4H-SiC, V_C–V_Si, 4H polytype, charge +1, spin 3/2, on the hexagonal site of C and the hexagonal site of Si, about C3v symmetry
functional: r2SCAN on HSE06 geometries
remark: a state with opposed spins is lower; not HSE06's ground state
net spin on all the C atoms: 2.83 electrons
net spin on all the Si atoms: 0.17 electrons

alpha-quartz SiO2, C_O–C_O, charge -1, spin 1/2, about C1 symmetry
functional: HSE
net spin on all the C atoms: 0.75 electrons
net spin on all the O atoms: 0.11 electrons
net spin on all the Si atoms: 0.14 electrons

Si, C_Si–V_Si, charge -1, spin 1/2, about Cs symmetry
functional: r2SCAN on HSE06 geometries
net spin on all the C atoms: 0.03 electrons
net spin on all the Si atoms: 0.97 electrons

ferroelectric orthorhombic HfO2, C_O, charge +1, spin 1/2, on the O site with 4 Hf at a mean 2.18 Å, about C1 symmetry
functional: r2SCAN on HSE06 geometries
remark: the electron may be partly the host's own
net spin on all the C atoms: 0.64 electrons
net spin on all the Hf atoms: 0.10 electrons
net spin on all the O atoms: 0.25 electrons

β-Si3N4 (P63/m), C on Si's site next to interstitial H, charge 0, spin 1/2, about Cs symmetry
functional: r2SCAN on HSE06 geometries
remark: this charge is never the stable one
net spin on all the C atoms: 0.62 electrons
net spin on all the H atoms: 0.01 electrons
net spin on all the N atoms: 0.26 electrons
net spin on all the Si atoms: 0.10 electrons

C (Fd-3m), Mg on C's site, charge +1, spin 3/2, about Td symmetry
functional: HSE
net spin on all the C atoms: 2.81 electrons
net spin on all the Mg atoms: 0.19 electrons